Compound & Space group & Case & Method & Formation energy E_f [eV] \\
\hline
ordered Ta0.5Nb0.5As & Imm2, No. 44 & neutral Ta-on-Nb antisite defect, under -2.4% of biaxial strain in the (001) plane ({001} on the underlying tetragonal axes), 36-atom cell, from the pure elements & DFT (PBEsol) & 0.30 \\